According to DFT-PBEsol, magnesium boron nitride (Mg<sub>3</sub>BN<sub>3</sub>) [No. 123] has a Hill shear modulus of 51.76 GPa, a Young's modulus E in the Hill approximation of 135.9 GPa, a stiffness matrix element C11 of 281.7 GPa, a stiffness matrix element C12 of 23.37 GPa and a stiffness matrix element C13 of 51.78 GPa.
According to DFT-PBEsol, CsGeTlCl<sub>6</sub> [No. 149] has a Hill shear modulus of 2.73 GPa, a Young's modulus E in the Hill approximation of 7.67 GPa, a stiffness matrix element C11 of 20.75 GPa, a stiffness matrix element C12 of 16.72 GPa and a stiffness matrix element C13 of 10.22 GPa.
At the DFT-PBEsol level, Y<sub>4</sub>Sc<sub>2</sub>WO<sub>12</sub> [No. 1] shows a Hill shear modulus of 69.32 GPa, a Young's modulus E in the Hill approximation of 180.9 GPa, a frequency of the highest optical mode at Γ in the computed cell of 798.6 1/cm, a ΔE<sub>mix</sub> vs. R-3 Sc<sub>6</sub>WO<sub>12</sub> and R-3 Y<sub>6</sub>WO<sub>12</sub> of 10.59 meV per atom, a Poisson's ratio (Hill) of 0.305 and a polycrystalline P-wave velocity of 6.585 km/s.
According to rVV10, HfSnPtSe6 [Cm] has a Hill shear modulus of 18.81 GPa, a Young's modulus E in the Hill approximation of 48.06 GPa, a Poisson's ratio (Hill) of 0.277 and a harmonic average of the effective mass of holes over crystal directions of 0.332 m₀.
According to PET-OMat-S (machine-learned potential), HfTi2Ru [P4/mmm] has a Hill shear modulus of 62.02 GPa, a Young's modulus E in the Hill approximation of 160.9 GPa, a stiffness matrix element C11 of 251.8 GPa, a stiffness matrix element C12 of 83.43 GPa, a stiffness matrix element C13 of 87.93 GPa and a stiffness matrix element C33 of 181.7 GPa.
According to rVV10, SnBr2I2 [C2/c] has a Hill shear modulus of 5.23 GPa, a Young's modulus E in the Hill approximation of 13.51 GPa and a Poisson's ratio (Hill) of 0.292.
At the MACE-MPA-0 (machine-learned potential) level, Ti<sub>3</sub>VC<sub>2</sub>Ge<sub>2</sub> [No. 156] shows a Hill shear modulus of 104.0 GPa, a Young's modulus E in the Hill approximation of 259.0 GPa, a stiffness matrix element C11 of 310.8 GPa, a stiffness matrix element C12 of 102.3 GPa, a stiffness matrix element C13 of 107.4 GPa and a stiffness matrix element C33 of 273.3 GPa.
According to PET-MAD-S 1.6 (machine-learned potential), Ca<sub>2</sub>AlSn<sub>3</sub>Ge<sub>4</sub> [No. 8] (remark: doubtful: it relaxed to a cell whose proportions differ from the given one's by over 8%) has a Hill shear modulus of 11.31 GPa, a Young's modulus E in the Hill approximation of 31.31 GPa, a frequency of the highest optical mode at Γ in the computed cell of 262.9 1/cm, a ΔE<sub>mix</sub> vs. P-3m1 CaAl<sub>2</sub>Ge<sub>2</sub> and P-3m1 CaSn<sub>2</sub>Ge<sub>2</sub> of 40.57 meV per atom, a Poisson's ratio (Hill) of 0.384 and a polycrystalline P-wave velocity of 3.485 km/s.